crystal; case; method; bond length C-H [Å]; bond length C-C [Å]; height above the adsorbate-free surface's top heavy atom [Å]
silanol-terminated α-quartz SiO₂(0001) slab (geminal SiOH: 9.7 nm⁻²); "C atom (in a molecule with no bond to the surface; bonded to 3 H and C; one of 2 alike) of intact adsorbed iPrOH, adsorbate coverage of 0.70 per nm²"; r²SCAN+rVV10; 1.09; 1.51; 3.0